At the RPBE level, H at the Σ7 (321)[-111] symmetric tilt grain boundary in bcc Mo (area per solute atom of 0.93 nm²) (remark: the same calculation in r2SCAN missed its lab check) shows a segregation energy from an interstitial site in bulk Mo (negative if bound) (most stable site) of -0.76 eV.

At the r²SCAN level, N at the coincidence interface of Mo(110) with N-terminated wurtzite AlN(000-1) (most stable interstitial configuration, interfacial area of 0.84 nm² per solute, 6:5 surface-cell matching, rotated 19.5°, strains of 1.4% and -0.6% applied to AlN) (remark: not checked against measurements; an idealized interface, with no sites tried inside the AlN) shows a segregation energy from an interstitial site in bulk Mo (negative if bound) of -1.62 eV.